bare CoSi2(111), ending in a Si-Co-Si trilayer, surface Co atom (bonded to 6 Si, and to C and Al of the adsorbate; 0.1 Å below the adsorbate-free surface's top heavy atom) beside intact adsorbed AlMe3, coverage 0.91 per nm² | r2SCAN on r2SCAN+rVV10 geometries (remark: at best metastable, as a reacted form is lower) | Bader effective charge of cobalt in the ground state: -0.59 e | final-state partial charge on Co from Bader analysis, including the charge of the core hole: -0.39 e
amorphous In-Ga mixed oxide with a molar In-to-Ga ratio of 1:1, O atom (bonded to 2 In and 1 Ga; 3.55 Å from the defect) at interstitial H (charge +1; as a hydroxyl; nearest metals In at 2.6 Å, Ga at 2.8 Å, In at 2.8 Å, Ga at 3.0 Å and Ga at 3.0 Å) | LAK on r2SCAN geometries (remark: such values missed their lab check; a learned potential made the glass) | ¹⁷O QCC (C_Q): 4.73 MHz